Q: What does r²SCAN give for hcp Gd(0001) surface (P6_3/mmc, #194) (film thickness 8.7 Å)?
A: The net spin moment is 8.3 μB/atom.

Q: What does PW91 give for a (0001) surface slab of Co (≈12 Å thick, Co → Ru substitution at the outermost Co sites)?
A: The net spin moment is 0.9 μB/atom.

Task: estimate the GGA-PBE result for the (11-20) surface of MnFeTe2 (P-3m1) (8.3 Å film).
Answer: net spin moment 1.7 μB/atom

Task: estimate the GGA-PBEsol result for NiAs-type CrSb(11-20) surface (film thickness 3.9 Å).
Answer: net spin moment 1.5 μB/atom

Task: estimate the GGA-PBEsol result for Co1 Ir1(001) surface (C2/m, #12) (film thickness 4.3 Å).
Answer: net spin moment 1.2 μB/atom

Task: estimate the GGA-PBE result for a (110) surface slab of Hf1 Ni1 Si1 (slab thickness of about 10 Å, indexed in the ordered cell, Hf atoms nearest the surface replaced with V).
Answer: net spin moment 0.1 μB/atom

Task: estimate the GGA-PBEsol result for a (10-10) film of Nb2C (about 8 Å thick, with V for the outermost Nb).
Answer: net spin moment 0.3 μB/atom

Task: estimate the optB88-vdW result for Co2 Rh1 Ru1(110) surface (P4/mmm, #123) (film thickness 7.4 Å).
Answer: net spin moment 0.7 μB/atom

Task: estimate the GGA-PBEsol result for a sheet of Ta2NbVTeSe7.
Answer: net spin moment 0.2 μB/atom

Task: estimate the GGA-PBEsol result for Ni1 Pt1(10-10) surface (R-3m, #166) (film thickness 6.2 Å).
Answer: net spin moment 0.6 μB/atom

Task: estimate the PBEsol+U result for the (001) surface of NaMnF4 (P21/c) (8.4 Å film).
Answer: net spin moment 0.7 μB/atom

Task: estimate the DFT-LDA result for L10 FePt(110) surface (film thickness 7.6 Å).
Answer: net spin moment 1.6 μB/atom

Task: estimate the GGA-PBE result for Al2 Co1 Pt1(110) surface (P4/mmm, #123) (film thickness 8.5 Å).
Answer: net spin moment 0.0 μB/atom

Q: What does vdW-DF-cx give for Co3 H4 Ni1 (Pm-3m, #221)?
A: The net spin moment is 0.4 μB/atom.

Q: What does AM05 give for La1 Mn1 Si1(100) surface (P4/nmm, #129) (film thickness 8.0 Å)?
A: The net spin moment is 0.3 μB/atom.

Task: estimate the GGA-PBEsol result for Fe3W (Fm-3m).
Answer: net spin moment 1.3 μB/atom

Task: estimate the AM05 result for quaternary Heusler VFeCoAl(110) surface (film thickness 8.0 Å).
Answer: net spin moment 0.0 μB/atom

Q: What does r²SCAN give for Al6 Co1 Ir5 (Cmmm, #65)?
A: The net spin moment is 0.1 μB/atom.

Task: estimate the GGA-PBEsol result for Cr1 Fe1 Nb2(110) surface (P4/mmm, #123) (film thickness 6.5 Å).
Answer: net spin moment 0.4 μB/atom

Q: What does WC give for hexagonal close-packed Ni(0001) surface (film thickness 4.0 Å)?
A: The net spin moment is 0.7 μB/atom.

Q: What does GGA-PBE give for the (110) surface of Fe2CoCu (Pmmm) (6.2 Å film)?
A: The net spin moment is 1.8 μB/atom.

Task: estimate the PBE+D3(BJ) result for an atomically thin sheet of Cr1 Nb1 S4 (Cm, #8) (2 monolayers).
Answer: net spin moment 0.1 μB/atom

Q: What does rVV10 give for a (010) surface slab of Co1 Fe3 (approx. thickness: 8 Å, orientation: {110} (parent cubic basis), substitution: Pd for outermost Co)?
A: The net spin moment is 2.2 μB/atom.

Q: What does GGA-PBE give for Cl2 Eu1 (Fm-3m, #225)?
A: The net spin moment is 2.3 μB/atom.

Task: estimate the r²SCAN result for As1 Eu1 I1 Sr1(11-20) surface (R3m, #160) (film thickness 8.9 Å).
Answer: net spin moment 1.8 μB/atom

Q: What does GGA-PBEsol give for Cr1 K1 S7 Sb2 (C2, #5)?
A: The net spin moment is 0.3 μB/atom.

Q: What does rSCAN give for HfVO4 (I-4m2)?
A: The net spin moment is 0.2 μB/atom.

Task: estimate the AM05 result for D019 WCo3.
Answer: net spin moment 0.1 μB/atom

Task: estimate the GGA-PBE result for Cr1 N3 Ti2 (I4/mmm, #139).
Answer: net spin moment 0.3 μB/atom

Q: What does GGA-PBEsol give for the (100) surface of CoAgIr (Imm2) (4.0 Å film)?
A: The net spin moment is 0.9 μB/atom.

Q: What does WC give for Co1 Cu2 (I4/mmm, #139)?
A: The net spin moment is 0.5 μB/atom.

Q: What does AM05 give for the (110) facet of tetrataenite (FeNi) (film thickness 3.5 Å)?
A: The net spin moment is 1.8 μB/atom.